First-principles data

ilmenite-type SnZnO3
functional: DFT-LDA
lowest optical-branch frequency at the BZ center (negative for an imaginary mode): 126.1 1/cm

SiSSe [No. 12], -1.5% biaxial strain in the (001) plane
functional: SevenNet-0+D3(BJ) (machine-learned potential)
lowest optical-branch frequency at the BZ center (negative for an imaginary mode): 64.24 1/cm

CuRu2Mo [No. 139]
functional: GGA-PBEsol
lowest optical-branch frequency at the BZ center (negative for an imaginary mode): 136.7 1/cm
phonon-limited in-plane resistivity ρab at 300 K: 25.13 uOhm cm
phonon-limited resistivity along the c axis at 300 K: 23.38 uOhm cm
electron-phonon mass enhancement parameter λ: 0.765
electronic mean free path ℓ at 300 K: 2.950 nm

CdPtSc [No. 107]
functional: GGA-PBEsol
lowest optical-branch frequency at the BZ center (negative for an imaginary mode): 108.1 1/cm

YFrS2 [No. 194]
functional: GGA-PBEsol
lowest optical-branch frequency at the BZ center (negative for an imaginary mode): 37.03 1/cm
mean high-frequency relative permittivity: 5.455
orientationally averaged refractive index in the long-wavelength limit: 2.336
double refraction (ne − no): -0.081

Hf2N2Se [No. 71]
functional: r2SCAN+D3(BJ)
lowest optical-branch frequency at the BZ center (negative for an imaginary mode): 53.18 1/cm
mean high-frequency relative permittivity: 7.502
orientationally averaged refractive index in the long-wavelength limit: 2.739

Bi2FeBa3O9 [No. 164]
functional: r2SCAN meta-GGA
remark: doubtful: two programs disagree under PBEsol
lowest optical-branch frequency at the BZ center (negative for an imaginary mode): 73.36 1/cm

VPb2O4 [No. 139]
functional: SevenNet-l3i5 (machine-learned potential)
lowest optical-branch frequency at the BZ center (negative for an imaginary mode): -113.2 1/cm

PbBaTe2 [No. 166]
functional: DFT-LDA
lowest optical-branch frequency at the BZ center (negative for an imaginary mode): 49.53 1/cm

ScTi3N4 [Cmmm]
functional: GGA-PBEsol
lowest optical-branch frequency at the BZ center (negative for an imaginary mode): 177.6 1/cm
electron-phonon mass enhancement parameter λ: 0.581
electronic mean free path ℓ at 300 K: 4.697 nm

Ca2La4Hf2ON [I4/mmm]
functional: r2SCAN meta-GGA
lowest optical-branch frequency at the BZ center (negative for an imaginary mode): -26.54 1/cm

PdZrGe [No. 189]
functional: MACE-MPA-0 (machine-learned potential)
lowest optical-branch frequency at the BZ center (negative for an imaginary mode): 86.78 1/cm